First-principles data

[r²SCAN] cubic Ir7Al (Fm-3m, No. 225), (111) surface: surface energy σ = 2.34 J m-2
[HSE] V2SiO5 (P-1): cell volume per atom = 10.4 Å³/atom
[r²SCAN] Sc2NS (P63/mmc): cell volume per atom = 14.3 Å³/atom
[r²SCAN] orthorhombic Ti5Si4 (Pnma, No. 62): magnetic moment = 0.00 μ_B/atom